Calculated properties

Calculations on an In atom (neighbours O at 2.13, 2.13, 2.14 and 2.16 Å; H at 1.78 Å; nearest metal Zn at 2.99 Å; 1.78 Å from the defect) at an O vacancy holding two H (charge 0; as two H on metals; the missing O was bonded to 1 In, 1 Ga and 1 Zn; nearest metals Ga at 1.9 Å, Zn at 2.3 Å, In at 2.5 Å, Ga at 2.8 Å and Ga at 3.1 Å) in amorphous InGaZnO4 with HSE06 on r2SCAN geometries (remark: such values missed their lab check, which had only other elements; a learned potential made the glass; includes a lasting rearrangement of the glass) yield a C_Q (e²qQ/h) of ¹¹⁵In of 284 MHz and an asymmetry parameter of the nuclear quadrupole interaction of 0.69.